DFT results

Hf$_{0.5}$Zr$_{0.5}$O$_{2}$, orthorhombic Pbca, antipolar, V_O site fraction 1.56%, uncompensated (epitaxially strained to the (111) plane of the polar phase at 0% biaxial strain, in its own lowest-energy orientation, single Hf$_{16}$Zr$_{16}$O$_{63}$ SQS) was studied in r²SCAN+rVV10 (remark: not checked against measurements), where its pseudocubic lattice parameter, shortest axis equals 5.022 Å, its intermediate pseudocubic lattice parameter equals 5.057 Å and its largest pseudocubic lattice parameter equals 5.243 Å.
the reaction SiFI2* → SiI2* + F* on Si/Ti-terminated Ti5Si3(0001) was studied in r²SCAN+rVV10//rev-vdW-DF2 (remark: the same calculation in rev-vdW-DF2 missed its lab check; run without spin, with rev-vdW-DF2's change with spin added; the program warned about an electronic state; the saddle has no imaginary mode on a rigid slab; the barrier may be too low, as DFT didn't follow the whole path), where its activation energy from the adsorbed reactant equals 0.83 eV.